Computed values

W₃Ru (No. 223), vanadium replacing W, 1 of 24 replaced by r2SCAN+SOC -> D(E) averaged from about 0.4 eV below to about 0.4 eV above EF 0.889 states/eV per atom
Mg₂Ga₂S₂Se₃, 2D sheet by r²SCAN -> VBM depth below vacuum 5.14 eV
Cu₂Ge₃O₈ (No. 12), (110) surface, 9.7 Å thick by r²SCAN (remark: not the ground state; doubtful: two programs disagree under PBEsol) -> maximum spin magnetic moment on a single atom 0.702 μB
NiBi₂F₈ (No. 12), 2D sheet, 2-layer stack by rVV10 (remark: not the ground state; doubtful: this method may have relaxed the cell to another structure than the given one) -> VBM depth below vacuum 7.51 eV